Computed values

* tantalum in fcc copper at the (111)/(-1-15)[1-10] asymmetric tilt boundary (Σ = 9), Cu substitutional site, 3.2 Å off the boundary plane, 1 solute/1.00 nm²: r2SCAN meta-GGA (remark: this method missed its lab check) energy of the segregated solute minus that of the solute on a substitutional site in bulk Cu -0.33 eV
* zirconium at the coincidence-lattice interface between the (001) faces of Cu and TiN, substituting on the most open Cu site, one solute atom per 0.83 nm², matched at 13:9 surface cells, rotated by 33.7°, TiN strained by 1.5% and 1.5%: r2SCAN meta-GGA (remark: not checked against measurements; an idealized interface, with no sites tried inside the TiN) energy of the segregated solute minus that of the solute on a substitutional site in bulk Cu -1.46 eV